First-principles data

Q: What does PET-MAD-S 1.6 (machine-learned potential) give for Au2Nb in Immm, No. 71?
A: The isotropic shear modulus μ (Hill approximation) is 64.80 GPa, the Hill-averaged Young's modulus is 173.3 GPa, the ν_H is 0.338, the longitudinal wave speed c_L in a polycrystal is 4.111 km/s, the S-wave velocity of the polycrystalline material is 2.036 km/s and the Debye temperature from elastic constants is 263.4 K.

Task: estimate the HSE06 result for HfAl2PbSe6 in R-3, No. 148 (remark: doubtful).
Answer: direction-averaged hole mass m_h (harmonic mean) 0.365 m0

Task: estimate the r²SCAN result for SnGa2Ni2 in P-3m1, No. 164 ((0001) plane strained biaxially by -4.5%).
Answer: volume per atom 14.5 A^3/atom

Q: What does LDA give for Cs2GeF2Cl4 in I4/mmm, No. 139 (remark: doubtful)?
A: The direction-averaged hole mass m_h (harmonic mean) is 1.528 m0.